r²SCAN run on Hf(CN₂)₂ (Pbcn, orthorhombic) finished: ρ = 3.80 g cm⁻³, ΔE vs. competing phases = 24 meV per atom, cohesive energy per atom = 6.46 eV/atom
r²SCAN run on famatinite In₀.₂₅Ga₀.₇₅As finished: ρ = 5.38 g cm⁻³, ΔE vs. competing phases = 12 meV per atom, cohesive energy per atom = 3.23 eV/atom
r2SCAN+D4 run on Bi(N₃)₃ (P1̄, triclinic) finished: ρ = 4.06 g cm⁻³, ΔE vs. competing phases = 576 meV per atom
r²SCAN run on ordered TaTe₀.₅S₁.₅ (Imm2, orthorhombic) finished: ρ = 7.05 g cm⁻³, ΔE vs. competing phases = 47 meV per atom, cohesive energy per atom = 5.47 eV/atom, total density of states (TDOS) at EF = 0.47 per eV per atom
r2SCAN+rVV10 run on La₃AuN (Pnma, orthorhombic) finished: ρ = 8.23 g cm⁻³, ΔE vs. competing phases = -36 meV per atom, cohesive energy per atom = 5.30 eV/atom, total density of states (TDOS) at EF = 0.56 per eV per atom
r2SCAN+rVV10 run on Cu₂HgSiSe₃S (Pmn2₁, orthorhombic) finished: ρ = 6.09 g cm⁻³, ΔE vs. competing phases = 10 meV per atom, cohesive energy per atom = 3.50 eV/atom
r²SCAN run on Mg₂HfS₄ (Pnma, orthorhombic) finished: ρ = 3.86 g cm⁻³, ΔE vs. competing phases = 137 meV per atom, cohesive energy per atom = 4.68 eV/atom
r2SCAN+rVV10 run on Hf₃TlC₂ (P6₃/mmc, hexagonal) finished: ρ = 13.35 g cm⁻³, ΔE vs. competing phases = -10 meV per atom, cohesive energy per atom = 7.21 eV/atom, total density of states (TDOS) at EF = 0.23 per eV per atom
r2SCAN+rVV10 run on In₅As₃S₃ (Cm, monoclinic) finished: ρ = 4.93 g cm⁻³, ΔE vs. competing phases = 37 meV per atom, cohesive energy per atom = 3.38 eV/atom
r2SCAN+rVV10 run on Ti₃SnC₂ MAX phase finished: ρ = 6.01 g cm⁻³, ΔE vs. competing phases = -16 meV per atom, cohesive energy per atom = 6.52 eV/atom, total density of states (TDOS) at EF = 0.33 per eV per atom; vs expt.: density = 5.95 g/cm³ (theoretical density from lattice parameters)
r2SCAN+rVV10 run on Be₃As₂ (P4₂/nmc, tetragonal), no spin finished: ρ = 3.98 g cm⁻³, cohesive energy per atom = 3.73 eV/atom
r²SCAN run on Li₂TiTeO₆ (Pnn2, orthorhombic) finished: ρ = 4.55 g cm⁻³, ΔE vs. competing phases = -17 meV per atom, cohesive energy per atom = 4.90 eV/atom